First-principles data

Bi<sub>2</sub>Sn<sub>2</sub>Te<sub>2</sub>S<sub>3</sub> [P-3m1, trigonal]
functional: DFT-HSE06
calculated bandgap energy: 0.4 eV

CrMnB [C2/c]
functional: DFT-r2SCAN
calculated bandgap energy: 0.0 eV

CsPb(HF2)3 [R-3]
functional: DFT-HSE06
calculated bandgap energy: 6.7 eV

La<sub>2</sub>U<sub>2</sub>Se<sub>7</sub> [Imm2, orthorhombic]
functional: DFT-HSE06
calculated bandgap energy: 0.8 eV